Formula	Case	Functional	Ligand carboxyl O–Pb Wiberg bond order	Lowest Pb–H2O bond order (Wiberg)	WBI_max(Pb–OH₂)
[Pb(C4H5O6)(H2O)4]⁺ in aqueous solution	roughly square pyramidal, singlet, ligand bound by 1 carboxyl O, protonated at alcohol O ×2 and carboxyl O; ligand, in any protonation state: L-tartrate	ωB97M-V/SMD//B3LYP-D4 with no outer waters	0.28	0.18	0.24